CuGaSeS (space group I212121), v_{S} center by r2SCAN with HSE06 band edges -> transition level above valence band (+2/0) 0.19 eV, transition level below conduction band (+2/0) 1.56 eV